Within DFT (r2SCAN), Ir4Zn5Ga in C2/m is found to have a permittivity at 633 nm (ε1) of -5.6 and a permittivity at 633 nm (ε2) of 22. Y3Ag4Al4 in Immm was studied in DFT (r2SCAN), where its permittivity at 633 nm (ε1) equals -5.0 and its permittivity at 633 nm (ε2) equals 11. Within DFT (r2SCAN), hexagonal B₃Ir₃Sc in P6₃/m is found to have a permittivity at 633 nm (ε1) of 6.8 and a permittivity at 633 nm (ε2) of 16. hexagonal Ga₃Ge₂In₃Zn in P6̄2m was studied in DFT (r2SCAN), where its permittivity at 633 nm (ε1) equals -42 and its permittivity at 633 nm (ε2) equals 39. Within DFT (r2SCAN), orthorhombic Ga₂RuSc₅ in Pbam is found to have a permittivity at 633 nm (ε1) of -1.5 and a permittivity at 633 nm (ε2) of 19. LiLaMg11 in C2/m was studied in DFT (r2SCAN), where its permittivity at 633 nm (ε1) equals -21 and its permittivity at 633 nm (ε2) equals 17. orthorhombic Ga₂PtZn in Cmcm was studied in DFT (r2SCAN), where its permittivity at 633 nm (ε1) equals 0.72 and its permittivity at 633 nm (ε2) equals 20. orthorhombic BMg₂Rh₂ in Cmmm was studied in DFT (r2SCAN), where its permittivity at 633 nm (ε1) equals 0.41 and its permittivity at 633 nm (ε2) equals 14. Within DFT (r2SCAN), tetragonal NbPt₂Rh in P4/mmm is found to have a permittivity at 633 nm (ε1) of 14 and a permittivity at 633 nm (ε2) of 43. L12 NbZn₃ in Pm3̄m was studied in DFT (r2SCAN), where its permittivity at 633 nm (ε1) equals 3.5 and its permittivity at 633 nm (ε2) equals 9.8. Within DFT (r2SCAN), orthorhombic Bi₂Pt₃Sb in Cmcm is found to have a permittivity at 633 nm (ε1) of -17 and a permittivity at 633 nm (ε2) of 18. Within r²SCAN+rVV10, monoclinic Bi₂GeLa₄Se in P2/m is found to have a permittivity at 633 nm (ε1) of 6.4 and a permittivity at 633 nm (ε2) of 7.9. monoclinic InZnZr₄ in C2/m was studied in DFT (r2SCAN), where its permittivity at 633 nm (ε1) equals 0.83 and its permittivity at 633 nm (ε2) equals 20. Within DFT (r2SCAN), rhombohedral Os₃Pa₂Si in R3̄m is found to have a permittivity at 633 nm (ε1) of 1.4 and a permittivity at 633 nm (ε2) of 36. Within DFT (r2SCAN), tetragonal Al₃Cu₁₂Si in P4/mmm is found to have a permittivity at 633 nm (ε1) of -10 and a permittivity at 633 nm (ε2) of 7.4. monoclinic IrLa₄SeTe₂ in P2/m was studied in r²SCAN+rVV10, where its permittivity at 633 nm (ε1) equals 6.9 and its permittivity at 633 nm (ε2) equals 3.8. monoclinic Al₂Ca₂Zn in C2/m was studied in DFT (r2SCAN), where its permittivity at 633 nm (ε1) equals -6.8 and its permittivity at 633 nm (ε2) equals 18. Within DFT (r2SCAN), rhombohedral AlBa₂PPt₆ in R3̄m is found to have a permittivity at 633 nm (ε1) of 6.7 and a permittivity at 633 nm (ε2) of 16. Within DFT (r2SCAN), tetragonal AuGa₂YZn in I4̄m2 is found to have a permittivity at 633 nm (ε1) of -0.64 and a permittivity at 633 nm (ε2) of 15. monoclinic Ba₂Se₅V in Cm was studied in r²SCAN+rVV10, where its permittivity at 633 nm (ε1) equals 7.9 and its permittivity at 633 nm (ε2) equals 5.8. orthorhombic Nb₁₄RhZn in Cmmm was studied in DFT (r2SCAN), where its permittivity at 633 nm (ε1) equals -10 and its permittivity at 633 nm (ε2) equals 26. Within DFT (r2SCAN), tetragonal Au₅Pt₄ in I4/mmm is found to have a permittivity at 633 nm (ε1) of -11 and a permittivity at 633 nm (ε2) of 19. ZrSb in P213 was studied in DFT (r2SCAN), where its permittivity at 633 nm (ε1) equals 7.2 and its permittivity at 633 nm (ε2) equals 18. hexagonal MgNi₆P₄ in P6̄m2 was studied in DFT (r2SCAN), where its permittivity at 633 nm (ε1) equals -0.67 and its permittivity at 633 nm (ε2) equals 13.